DFT results

Within MACE-MPA-0 (machine-learned potential), Pd₄GeSi (P6̄) is found to have a lowest optical phonon at the zone centre (negative if imaginary) of 38.54 cm⁻¹. In₆Te₂Se₃S (Cm) (biaxially strained by -1.5% in the (010) plane) was studied in PBE+D3(BJ), where its longest distance from S to its first shell of neighbours equals 2.580 Å and its strain normal to the (010) plane equals 0.830 %. Within TPSS, a 2D form of NiI₂ is found to have a largest spin moment on one atom of 1.299 μB. RuMn₃Te₈ (R3̄) was studied in optB88-vdW, where its net moment equals 0.3 μB per atom. Li4YNbO6 (C2) was studied in GGA-PBEsol, where its mean electron mass equals 0.96 electron masses. Tl₅CrF₉ (Pmc2₁) was studied in PBE+U, where its largest spin moment on one atom equals 2.060 μB. CoCu₃ (R3̄m) was studied in EAM (force field), where its lowest optical phonon at the zone centre (negative if imaginary) equals 77.94 cm⁻¹. Within r²SCAN, TaWAs2 (Pmm2) (-1.2% biaxial strain in the (100) plane) is found to have a lowest optical phonon at the zone centre (negative if imaginary) of 76.57 cm⁻¹. SrPbHf₂O₆ (P4/mmm) was studied in GGA-PBEsol (remark: doubtful: it includes the strain energy of another functional's geometry), where its energy of formation equals -3.0 eV per atom. SrLaInO₄ (I4mm) was studied in GW (G₀W₀@PBE), where its theoretical band gap equals 4.4 eV. ScInN₂ (C2/m) (biaxially strained by +4.5% in the (001) plane) was studied in mBJ, where its hole mass (harmonic mean over directions) equals 0.836 m_e. Pt₂Ni₂SiGe₃ (Pm) (biaxially strained by -1.5% in the (001) plane) was studied in GGA-PBE, where its density of states within about 0.2 eV of the Fermi level equals 0.376 states/eV per atom, its energy relative to the unstrained cell equals 4.661 meV/atom and its mean in-plane stress, positive in tension equals -3.322 GPa.